DFT results

cubic Ba2IrN6 (Fm-3m, cubic)
functional: MACE-MPA-0 (machine-learned potential)
remark: without LO-TO splitting
highest Γ-point phonon frequency: 649 cm^-1

rhombohedral SnGe11Si2 (R3m, rhombohedral)
functional: MACE-MPA-0 (machine-learned potential)
remark: without LO-TO splitting
highest Γ-point phonon frequency: 328 cm^-1

orthorhombic Nb2WVO8 (Cmmm, orthorhombic)
functional: SevenNet-0 (machine-learned potential)
remark: not the ground state; without LO-TO splitting
highest Γ-point phonon frequency: 609 cm^-1

trigonal La2CCl2 (P-3m1, trigonal)
functional: PET-OMat-S+D3(BJ) (machine-learned potential)
remark: without LO-TO splitting
highest Γ-point phonon frequency: 406 cm^-1